With BLYP, we obtain for Zr5GaSn2(101) in #140 (film thickness 12.2 Å) a DOS within ~0.2 eV of EF of 1.019 states/eV per atom.
With HSE12s+SOC, we obtain for fluorite-type PtSn2(110) (film thickness 11.4 Å) a DOS within ~0.2 eV of EF of 0.351 states/eV per atom.